DFT results

1. SiN* on Ru(101̄5): rev-vdW-DF2 sum of net atomic Bader charges over the adsorbate -0.24 e, ΔΦ upon adsorption (1 adsorbate per 1.35 nm²) 0.09 eV, highest harmonic vibrational frequency of the adsorbate 725 cm⁻¹
2. Cl₂ adsorbed on dehydrated a-SiO₂ with strained, exposed Si sites and a free OH density of 1.4 nm⁻², 0.69 intact molecules per nm²: r2SCAN+rVV10 (remark: one small patch, and a learned potential made the glass; the surface is metastable, as it has a lower form) adsorbate charge state from Bader charge analysis (net charge, electron gain negative) -0.05 e, ΔE_vac on adsorption 0.08 eV
3. SiH2(NEt2)2 adsorbed on fluorinated monoclinic HfO2(-111), with 18.3 F per nm², 0.57 intact molecules per nm²: r2SCAN+rVV10 (remark: the surface is metastable, as it has a lower form; a bond of the surface opens) adsorbate charge state from Bader charge analysis (net charge, electron gain negative) 0.28 e, ΔE_vac on adsorption -1.63 eV
4. SiH₃SiH₂ adsorbed on the Rh(111) surface with 1.9 preadsorbed acetylacetonate ligands per nm², 1.57 nm² cell, acac: acetylacetonate: rev-vdW-DF2 (remark: a bond is so stretched that an adsorbate may be little more than its pieces; an adsorbed state may be short-lived) sum of net atomic Bader charges over the adsorbate 1.56 e, work-function difference between the surface with and without the adsorbate -0.22 eV, highest harmonic vibrational frequency of the adsorbate 2121 cm⁻¹
5. ring-C6 adsorbed on Mo(110), ring-C6: a ring of bare carbon atoms: rev-vdW-DF2 sum of net atomic Bader charges over the adsorbate -2.86 e, ΔΦ upon adsorption (1 adsorbate per 1.12 nm²) 0.02 eV, highest harmonic vibrational frequency of the adsorbate 1103 cm⁻¹
6. SiH3(NMe2) adsorbed on Ir(111), with a quarter layer of O in fcc hollows (2×2), 0.98 intact molecules per nm²: r2SCAN+rVV10 (remark: at best metastable, as a reacted form is lower in r2SCAN+rVV10) adsorbate charge state from Bader charge analysis (net charge, electron gain negative) 0.24 e, ΔΦ_ads -1.13 eV
7. MoH2 adsorbed on Mo/Si-terminated tetragonal MoSi2(110): rev-vdW-DF2 sum of net atomic Bader charges over the adsorbate -0.69 e, ΔΦ upon adsorption (1 adsorbate per 1.25 nm²) -0.20 eV, highest harmonic vibrational frequency of the adsorbate 1306 cm⁻¹
8. pyrrole adsorbed on bare Si(100), with buckled dimers (p(2×2)), 0.85 intact molecules per nm²: r2SCAN+rVV10 (remark: some Bader basins are ill defined) adsorbate charge state from Bader charge analysis (net charge, electron gain negative) -2.25 e